Computed values

DFT-PBEsol run on VO2At (Cmcm, No. 63), keeping the TaO2At lattice finished: calculated energy gap = 0.0 eV
DFT-r2SCAN run on HgZnO2 (C222, No. 21) finished: calculated energy gap = 0.0 eV
MS2 run on K2SeO4 (I4/mmm) finished: calculated energy gap = 0.5 eV
DFT-PBEsol run on Sc2GeN (P6_3/mmc, No. 194) finished: calculated energy gap = 0.0 eV